| Compound | Symmetry | Method | Result |
|---|---|---|---|
| tetragonal BrPTa4 | P4mm | MACE-MPA-0 (machine-learned potential) | VRH shear modulus G 33.64 GPa; modulus of elasticity (Hill average) 84.78 GPa; elastic constant C11 173.1 GPa; elastic constant C12 52.69 GPa; elastic constant C13 31.39 GPa; elastic constant C33 52.01 GPa |
| monoclinic Ge2O6Sn | C2 | TPSS | VRH shear modulus G 14.86 GPa; modulus of elasticity (Hill average) 37.22 GPa; Hill-averaged Poisson ratio 0.252; polycrystalline longitudinal sound velocity 3.260 km/s; shear sound speed (polycrystalline) 1.876 km/s |
| hexagonal ordered Ta0.5Nb0.5N | P-6m2 | PET-OMat-S (machine-learned potential) | VRH shear modulus G 216.8 GPa; modulus of elasticity (Hill average) 533.7 GPa; elastic constant C11 613.6 GPa; elastic constant C12 190.8 GPa; elastic constant C13 151.4 GPa; elastic constant C33 769.5 GPa |
| tetragonal Co3FeNi3Pd | P-4m2 | SevenNet-0 (machine-learned potential) | VRH shear modulus G 57.49 GPa; modulus of elasticity (Hill average) 157.7 GPa; elastic constant C11 237.9 GPa; elastic constant C12 186.8 GPa; elastic constant C13 185.6 GPa; elastic constant C33 247.9 GPa |
| Co5Cu | P-6m2 | MEAM (force field) | VRH shear modulus G 79.78 GPa; modulus of elasticity (Hill average) 210.5 GPa; elastic constant C11 317.2 GPa; elastic constant C12 141.6 GPa; elastic constant C13 130.8 GPa; elastic constant C33 308.9 GPa |
| hexagonal N3TaV2 | P-6m2 | PET-OMat-S (machine-learned potential) | VRH shear modulus G 234.5 GPa; modulus of elasticity (Hill average) 571.4 GPa; elastic constant C11 648.3 GPa; elastic constant C12 167.5 GPa; elastic constant C13 153.6 GPa; elastic constant C33 809.2 GPa |
| trigonal Ge7Sn5 | P3 | GFN1-xTB (tight binding) | VRH shear modulus G 24.57 GPa; modulus of elasticity (Hill average) 65.49 GPa; elastic constant C11 98.57 GPa; elastic constant C12 51.51 GPa; elastic constant C13 41.64 GPa; elastic constant C33 121.2 GPa |
| orthorhombic O4SeSn | Pnma | MACE-MPA-0 (machine-learned potential) | VRH shear modulus G 8.69 GPa; modulus of elasticity (Hill average) 22.78 GPa; Hill-averaged Poisson ratio 0.311; polycrystalline longitudinal sound velocity 2.728 km/s; shear sound speed (polycrystalline) 1.430 km/s; θ_D from the mean sound velocity 185.0 K |